DFT results

r²SCAN predicts that CaGeF (space group R3̄m) has a V/N of 18.3 A^3/atom.
r2SCAN+rVV10 predicts that Bi₃SbTe₂Se₄ (space group R3m) has a V/N of 30.4 A^3/atom.
HSE06 predicts that CaGa₂N₂ (space group P6₃/mmc) has a V/N of 13.2 A^3/atom.
r²SCAN gives ScPtGa (space group Pnma) a V/N of 17.3 A^3/atom.